compound, symmetry, case, functional, result
RuRhAl2, Fm-3m, "(110) surface, 8.4 Å film", r2SCAN, density of states within about 0.2 eV of the Fermi level 0.436 states/eV per atom
hexagonal WO3, P6/mmm, "Hf substituting for W, 16.7% Hf", r2SCAN, net spin moment of the cell 2 μB; largest spin moment on one atom 0.159 μB